We ran ωB97M-V/C-PCM//B3LYP-D4 on the aqueous cleavage of the Si-N bond of Si(NH2)2F-NH2 (a cluster model of silicon nitride) by HF (3 further explicit waters, etchant at 1 mol/L, an alternative to the lowest path found, associative path) (remark: this method missed its lab check; ωB97M-V's Si-N barriers are far below those from measured etch rates) and found that its Gibbs energy barrier at 25 °C (largest rise from the reactants or any minimum reached first) is 45.7 kJ/mol.

We ran r2SCAN-D4/SMD//B3LYP-D4 on the cleavage of the Ge–Ge bond in GeH₂(GeH₃)-GeH₃ (Ge cluster model) by HCl in aqueous solution (3 further explicit waters, etchant at 1 mol/L, its parts already together, direct path with no adduct) (remark: this method missed its lab check; ωB97M-V's barriers for Ge and SiGe are far above those from measured etch rates) and found that its Gibbs energy barrier at 25 °C (largest rise from the reactants or any minimum reached first) is 143.5 kJ/mol and its log10 of the Eyring rate per bond in s⁻¹ (25 °C, 1 mol/L of preassociated etchant) is -12.4.

When the aqueous cleavage of the Si-Si bond of SiH(OSiH3)2-SiH3 (a cluster model of silicon's native oxide) by water (3 further explicit waters, in pure water, an alternative to the lowest path found, associative path) is calculated with LC-ωPBE-D3(BJ)/SMD//B3LYP-D4 (remark: this method missed its lab check), the Gibbs energy barrier at 25 °C (largest rise from the reactants or any minimum reached first) is 113.4 kJ/mol.

When the aqueous cleavage of the Sn-O bond of Sn(OH)3-OZn(OH)(H2O)2 (a cluster model of an oxide of In, Ga, Zn or Sn, such as IGZO or ITO) by H2O2 (keeping its O-O bond) (3 further explicit waters, etchant at 1 mol/L, an alternative to the lowest path found, a path on which the metal first binds the new group) is calculated with ωB97M-V/C-PCM//B3LYP-D4 (remark: this method missed its lab check; the metal has fewer neighbors than in many solids, so may react far more easily than its film; the metal may hold too few waters; ωB97M-V's barriers on metals are below measured ones; forms with a further bridge, which can be much lower, were left out), the Gibbs energy barrier at 25 °C (largest rise from the reactants or any minimum reached first) is 59.9 kJ/mol.

When the Si-C bond-breaking step in wet etching of low-k SiCOH (modeled by the Si(OH)₂F-CH₃ cluster) by aqueous HF₂⁻ (3 further explicit waters, etchant at 1 mol/L, direct path with no adduct) is calculated with r2SCAN-D4/SMD//B3LYP-D4 (remark: this method missed its lab check), the Gibbs energy barrier at 25 °C (largest rise from the reactants or any minimum reached first) is 126.7 kJ/mol and the log10 of the Eyring rate per bond in s⁻¹ (25 °C, 1 mol/L of etchant) is -9.4.

We ran DLPNO-CCSD(T)/CBS//B3LYP-D4 plus ωB97M-V/SMD solvation on Si–Sn bond cleavage in SiH₃-SnH₃ (a cluster model of SiGeSn) by F⁻ in aqueous solution (3 further explicit waters, etchant at 1 mol/L, associative path) (remark: this method missed its lab check) and found that its Gibbs energy barrier at 25 °C (largest rise from the reactants or any minimum reached first) is 68.7 kJ/mol and its log10 of the Eyring rate per bond in s⁻¹ (25 °C, 1 mol/L of etchant) is 0.7.

We ran r2SCAN-D4/SMD//B3LYP-D4 on Si–H bond scission in Si(OH)₃-H by F⁻(aq) (3 further explicit waters, etchant at 1 mol/L, associative path) (remark: this method missed its lab check) and found that its Gibbs energy barrier at 25 °C (largest rise from the reactants or any minimum reached first) is 55.9 kJ/mol and its log10 of the Eyring rate per bond in s⁻¹ (25 °C, 1 mol/L of etchant) is 3.0.

When the cleavage of the Ge–Ge bond in GeF₃-GeH₃ (Ge cluster model) by HF in aqueous solution (3 further explicit waters, etchant at 1 mol/L, associative path) is calculated with PBE0-D3(BJ)/SMD//B3LYP-D4 (remark: this method missed its lab check; ωB97M-V's barriers for Ge and SiGe are far above those from measured etch rates), the Gibbs energy barrier at 25 °C (largest rise from the reactants or any minimum reached first) is 185.2 kJ/mol and the log10 of the Eyring rate per bond in s⁻¹ (25 °C, 1 mol/L of etchant) is -19.6.